KO6Se2Y (Pnma, #62) by r2SCAN → energy above hull 0.0 meV/atom, cohesive energy 4.65 eV/atom, density 3.78 g/cm³ [expt.: density = 3.831 g/cm³ (calculated from X-ray cell)]
AgBiGe2O6 (C2/c, #15) by r2SCAN → nearest neighbours (Ge–O) 1.73 Å, nearest neighbours (Bi–O) 2.28 Å, nearest neighbours (Ag–O) 2.29 Å
manganese titanium fluoride (MnTi2F9) (C2/m, #12) by r²SCAN+U → magnetic moment 0.50 μB/atom
lead chromium selenide (PbCr5Se8) (C2/m, #12) by r2SCAN → mean Bader basin volume (Pb) 33.7 Å³, mean Bader basin volume (Cr) 10.7 Å³, mean Bader basin volume (Se) 27.4 Å³
intermetallic Y3Pt4In2 (C2/m, #12) by r2SCAN → resistivity times mean free path along worst axis 28.9 ×10⁻¹⁶ Ω m²
AtCl4K (I4/mcm, #140) by HSE06 → theoretical least direct gap 3.31 eV, theoretical band gap with spin-orbit coupling 3.40 eV, theoretical least direct gap with spin-orbit coupling 3.42 eV
intermetallic Ca2Ir2Zn3Sn (Cm, #8) by r2SCAN → bulk modulus 61 GPa
zirconium gallium phosphide (Zr6GaP2) (P-62m, #189) by r2SCAN → unscreened plasma energy of free electrons 2.37 eV, least unscreened plasma energy over polarisations 1.72 eV, lowest plasmon 17.68 eV, plasmonic quality −ε1/ε2 at 633 nm 0.25, sunlight absorbed by an opaque piece 44 %, daylight through a 10 nm film 23 %